First-principles data

ordered CaMg1.5Zn0.5 (P63/mmc, #194), neutral Mg vacancy defect, 36-atom cell, from the pure elements by PET-MAD-S 1.6 (machine-learned potential) → E_f 1.03 eV
MoWNbTa (110) surface (P4mm, #99), 4.5 Å film by r2SCAN+SOC (remark: doubtful: it includes the strain energy of another functional's geometry) → surface energy σ 2.95 J/m^2
InTaO4 (C2/m), (001) surface, 13.2 Å film by N12 → calculated energy band gap 2.52 eV
GeSiC (100) surface (I-4m2, #119), 8.3 Å film by r2SCAN+D3(BJ) → surface energy σ 1.64 J/m^2